First-principles data

DD-PBE0 on HSE06 geometries predicts that a F interstitial paired with Mn replacing Ga (F_i–Mn_Ga) in hexagonal GaN (charge +1, spin 1, about Cs symmetry, nucleus: Mn with 1 F at 1.85 Å and 4 N at 1.87 to 1.91 Å, part of the defect and with the most spin) (remark: transition-metal guests' couplings missed their lab check; may be spin-contaminated; the orbital term is left out, and may be large) has a ⁵⁵Mn isotropic hyperfine coupling constant of -84.2 MHz and a ⁵⁵Mn dipolar HFC constant (A∥ − A_iso)/2 of 7.53 MHz.